crystal; symmetry; case; theory; remark; surface formation energy [J/m^2]; experiment
Ag2CuSn; Pmmn; (100) surface, 9.4 Å film; PET-OMat-S (machine-learned potential); -; 0.65; -
indium antimonide; Pmmn, #59; (010) slab, slab thickness = 8.8 Å; PBEsol; doubtful: it includes the strain energy of another functional's geometry; 0.45; -
PtPdSe2S2; P2_1/c, #14; (001) slab, slab thickness = 5.6 Å; PBEsol; -; 0.22; -
Ni3Sn2Sb2; C2/m, #12; (001) slab, slab thickness = 10.2 Å; PBEsol; -; 0.87; -
Be3Ni; I4/mmm, #139; (100) slab, slab thickness = 4.7 Å; PBE; doubtful: it includes the strain energy of another functional's geometry; 2.36; -
FeCoNi2; Pmmm, #47; (110) slab, slab thickness = 8.0 Å; LDA; doubtful: it includes the strain energy of another functional's geometry; 2.98; -
NiAs-type titanium arsenide; -; (11-20) slab, slab thickness = 3.6 Å; LDA; doubtful: it includes the strain energy of another functional's geometry; 1.21; -
CoPdSi2; P2_1, #4; (001) slab, slab thickness = 9.2 Å; PBEsol; -; 1.51; -
alpha-cristobalite SiO2; P41212; (001) surface, 5.3 Å film; PBEsol; -; 2.04; SiO2 (phase not stated): mean surface energy = 0.307 J/m² (silica)
Sr2MgH6; P-3m1; (10-10) surface, 4.7 Å film; PBEsol; -; 0.80; -
ordered In0.5Ga0.5P0.5Sb0.5; R3m, #160; (11-20) slab, slab thickness = 4.3 Å; r2SCAN+SOC; doubtful: it includes the strain energy of another functional's geometry; 0.30; -
γ-TiCu; -; (100) slab, slab thickness = 10.9 Å; PW91; -; 2.24; -